Computed values

According to transition-state theory on r2SCAN+rVV10, one Xe atom in amorphous Si4O5N2 (at one cell's bottleneck, in a ring of 8 Si, 3 N and 5 O atoms, centred 1.74 Å from the nearest atom of the undisturbed glass, closest contact Xe to O 2.68 Å) (remark: not checked against measurements; a learned potential made the glass; uncertain by an order of magnitude or more; a real film may be far more permeable) has a log_10 of the 25 °C dilute-gas permeability through that cell, expressed in mol s⁻¹ m⁻¹ Pa⁻¹ of -61.0, a log_10 of the 200 °C dilute-gas permeability through that cell, expressed in mol s⁻¹ m⁻¹ Pa⁻¹ of -43.8, a log_10 of the 400 °C dilute-gas permeability through that cell, expressed in mol s⁻¹ m⁻¹ Pa⁻¹ of -35.1 and a log_10 of the 900 °C dilute-gas permeability through that cell, expressed in mol s⁻¹ m⁻¹ Pa⁻¹ of -26.2.

At the transition-state theory on r2SCAN+rVV10 level, one Cl2 molecule in low-k organosilicate glass (SiCOH) with a 1:3 CH3:Si ratio (Si₃₀C₁₀O₅₅H₃₀ supercell) (remark: not checked against measurements; the glass is a bond-switching model; uncertain by an order of magnitude or more; a real film may be far more permeable; in some cells a lower path may be missing, or the top is approximate, as no saddle converged) shows a decadic logarithm of the gas permeability coefficient in mol/(m s Pa), low-concentration limit, 200 °C, median of 5 model cells of -20.8 and a decadic logarithm of the gas permeability coefficient in mol/(m s Pa), low-concentration limit, 400 °C, median of 5 model cells of -19.2.

At the transition-state theory on r2SCAN+rVV10 level, one HCl molecule in a-SiO₂ (1 OH per 6 Si, Si₃₆O₇₅H₆ supercell) (at one supercell's bottleneck, with a closest H–O contact of 1.60 Å and its centre 0.51 Å from the nearest atom of the empty host) (remark: not checked against measurements; the glass is a bond-switching model; may hold only below about 10^5 Pa; the top is approximate, as no saddle converged; uncertain by an order of magnitude or more; a real film may be far more permeable) shows a log_10 of the 25 °C dilute-gas permeability through that cell, expressed in mol s⁻¹ m⁻¹ Pa⁻¹ of -27.9.

At the transition-state theory on PBE0-D3(BJ) on r2SCAN+rVV10 geometries level, one He atom in densified SiO₂ glass (remark: not checked against measurements; the glass is a bond-switching model; uncertain by an order of magnitude or more; a real film may be far more permeable) shows a decadic logarithm of the gas permeability coefficient in mol/(m s Pa), low-concentration limit, 25 °C, median of 5 model cells of -22.1, a decadic logarithm of the gas permeability coefficient in mol/(m s Pa), low-concentration limit, 200 °C, median of 5 model cells of -18.8, a decadic logarithm of the gas permeability coefficient in mol/(m s Pa), low-concentration limit, 400 °C, median of 5 model cells of -17.1 and a decadic logarithm of the gas permeability coefficient in mol/(m s Pa), low-concentration limit, 900 °C, median of 5 model cells of -15.4.

According to transition-state theory on r2SCAN+rVV10, one NH3 molecule in amorphous Si₄₀O₄₀N₁₈C₁₀H₁₄ cell representing SiOCN with 11 at.% H (at one cell's bottleneck, in a ring of 8 Si, 2 C, 1 N and 5 O atoms, centred 2.22 Å from the nearest atom of the undisturbed glass, closest contact H to N 1.91 Å) (remark: not checked against measurements; the glass is a bond-switching model; may hold only below about 10^1 Pa; uncertain by an order of magnitude or more; a real film may be far more permeable) has a log_10 of the 25 °C dilute-gas permeability through that cell, expressed in mol s⁻¹ m⁻¹ Pa⁻¹ of -23.9.

At the transition-state theory on r2SCAN+rVV10 level, one Xe atom in hydrogenated a-SiCN containing 39 atom % H (Si₃₆N₂₂C₂₈H₅₄ supercell) (at one supercell's bottleneck, with a closest Xe–H contact of 2.81 Å and its centre 1.57 Å from the nearest atom of the empty host) (remark: not checked against measurements; the glass is a bond-switching model; uncertain by an order of magnitude or more; a real film may be far more permeable) shows a log_10 of the 25 °C dilute-gas permeability through that cell, expressed in mol s⁻¹ m⁻¹ Pa⁻¹ of -22.9, a log_10 of the 200 °C dilute-gas permeability through that cell, expressed in mol s⁻¹ m⁻¹ Pa⁻¹ of -19.6 and a log_10 of the 400 °C dilute-gas permeability through that cell, expressed in mol s⁻¹ m⁻¹ Pa⁻¹ of -18.0.

According to transition-state theory on PBE0-D3(BJ) on r2SCAN+rVV10 geometries, one Xe atom in a-C:H with 36 at.% H (modeled as C₉₆H₅₄) (remark: not checked against measurements; the glass is a bond-switching model; uncertain by an order of magnitude or more; a real film may be far more permeable; in some cells the gas is partly an ion, which semilocal DFT favours) has a decadic logarithm of the gas permeability coefficient in mol/(m s Pa), low-concentration limit, 25 °C, median of 5 model cells of -82.7, a decadic logarithm of the gas permeability coefficient in mol/(m s Pa), low-concentration limit, 200 °C, median of 5 model cells of -57.4 and a decadic logarithm of the gas permeability coefficient in mol/(m s Pa), low-concentration limit, 400 °C, median of 5 model cells of -44.6.

According to transition-state theory on r2SCAN+rVV10, one HF molecule in organosilica glass (SiCOH) with equimolar CH3 and Si (model composition Si₂₂C₂₂O₃₃H₆₆) (at the limiting aperture of a single model cell, centered 1.59 Å from the closest atom of the undeformed glass, with a nearest contact of 1.98 Å from diffusant H to network H) (remark: not checked against measurements; the glass is a bond-switching model; may hold only below about 10^3 Pa; uncertain by an order of magnitude or more; a real film may be far more permeable) has a log_10 of the 25 °C dilute-gas permeability through that cell, expressed in mol s⁻¹ m⁻¹ Pa⁻¹ of -13.7.

At the transition-state theory on r2SCAN+rVV10 level, one NH3 molecule in a-SiC:H (42 at.% H, Si₄₀C₄₄H₆₀) (at the limiting aperture of a single model cell, centered 1.47 Å from the closest atom of the undeformed glass, with a nearest contact of 1.69 Å from diffusant H to network H) (remark: not checked against measurements; the glass is a bond-switching model; a lower path may be missing; uncertain by an order of magnitude or more; a real film may be far more permeable) shows a log_10 of the 25 °C dilute-gas permeability through that cell, expressed in mol s⁻¹ m⁻¹ Pa⁻¹ of -31.9, a log_10 of the 200 °C dilute-gas permeability through that cell, expressed in mol s⁻¹ m⁻¹ Pa⁻¹ of -25.8 and a log_10 of the 400 °C dilute-gas permeability through that cell, expressed in mol s⁻¹ m⁻¹ Pa⁻¹ of -22.7.

At the transition-state theory on r2SCAN on r2SCAN+rVV10 geometries level, one NO molecule in P2O5-SiO2 glass with an atomic ratio Si:P of 8:1 (model composition Si₃₂P₄O₇₄) (remark: not checked against measurements; the glass is a bond-switching model; the search can miss sites where the gas takes an electron or reacts; uncertain by an order of magnitude or more; a real film may be far more permeable) shows a decadic logarithm of the gas permeability coefficient in mol/(m s Pa), low-concentration limit, 25 °C, median of 5 model cells of -29.6, a decadic logarithm of the gas permeability coefficient in mol/(m s Pa), low-concentration limit, 200 °C, median of 5 model cells of -24.5, a decadic logarithm of the gas permeability coefficient in mol/(m s Pa), low-concentration limit, 400 °C, median of 5 model cells of -21.8 and a decadic logarithm of the gas permeability coefficient in mol/(m s Pa), low-concentration limit, 900 °C, median of 5 model cells of -19.0.

At the transition-state theory on r2SCAN+rVV10 level, one He atom in a-SiN:H ([H] = 20 at.%, cell composition Si₄₄N₆₂H₂₆) (at the bottleneck of one cell, in a ring of 8 Si and 8 N atoms, centered 1.79 Å from the nearest atom of the unperturbed glass, shortest contact He–H 1.99 Å) (remark: not checked against measurements; the glass is a bond-switching model; uncertain by an order of magnitude or more; a real film may be far more permeable) shows a log_10 of the 25 °C dilute-gas permeability through that cell, expressed in mol s⁻¹ m⁻¹ Pa⁻¹ of -25.7, a log_10 of the 200 °C dilute-gas permeability through that cell, expressed in mol s⁻¹ m⁻¹ Pa⁻¹ of -21.1 and a log_10 of the 400 °C dilute-gas permeability through that cell, expressed in mol s⁻¹ m⁻¹ Pa⁻¹ of -18.8.

According to transition-state theory on r2SCAN+rVV10, one He atom in fluorosilicate glass (SiOF) with 7% F (modelled as Si36F8O68) (at one cell's bottleneck, in a ring of 9 Si and 9 O atoms, centred 1.73 Å from the nearest atom of the undisturbed glass, closest contact He to F 2.23 Å) (remark: not checked against measurements; the glass is a bond-switching model; uncertain by an order of magnitude or more; a real film may be far more permeable) has a log_10 of the 25 °C dilute-gas permeability through that cell, expressed in mol s⁻¹ m⁻¹ Pa⁻¹ of -18.0, a log_10 of the 200 °C dilute-gas permeability through that cell, expressed in mol s⁻¹ m⁻¹ Pa⁻¹ of -16.2, a log_10 of the 400 °C dilute-gas permeability through that cell, expressed in mol s⁻¹ m⁻¹ Pa⁻¹ of -15.3 and a log_10 of the 900 °C dilute-gas permeability through that cell, expressed in mol s⁻¹ m⁻¹ Pa⁻¹ of -14.3.